Simulation summary

bulk InP (F-43m) in which 3.12% of the indium sites are occupied by yttrium (impurity density 6.1×10²⁰ cm⁻³), periodically repeated neutral impurity, at the pure host's r2SCAN+rVV10 lattice constants, SOC not included by r²SCAN (remark: the same calculation in HSE06 missed its lab check) -> computed doping-induced band gap change between the host-like band edges 0.115 eV
diamond cubic Si in Fd-3m, Al on Si's site next to S on Si's site, net spin 0 μB at charge +1 and 1 μB at charge 0 by HSE (remark: such values missed their lab check) -> Franck–Condon shift dFC in charge state +1, from the geometry of charge state 0 0.27 eV, Huang–Rhys factor on the q = +1 potential energy surface, starting from the q = 0 structure 9.5, 1D effective phonon energy ħΩ, charge +1, +1/0 CCD 29 meV, Franck–Condon shift dFC in charge state 0, from the geometry of charge state +1 0.05 eV, Huang–Rhys factor on the q = 0 potential energy surface, starting from the q = +1 structure 3.2, 1D effective phonon energy ħΩ, charge 0, +1/0 CCD 17 meV
the gas-phase dissociation ScCl3(py) → ScCl3 + pyridine, py: pyridine by B2GP-PLYP-D3(BJ)//ωB97X-D3(BJ) (remark: not checked against measurements) -> bond dissociation energy at 0 K 1.85 eV
Ruddlesden-Popper phase Ca₄Hf₃O₁₀, epitaxial (001) film, 0% in-plane biaxial strain, P21/c symmetry by r2SCAN+rVV10 (remark: not checked against measurements; the Ruddlesden-Popper cell can't hold tilts that may lower it) -> strain-induced energy change ΔE from the zero-stress state 42.0 meV per formula unit, ½(σ11 + σ22) in the film plane (positive when tensile) -0.1 GPa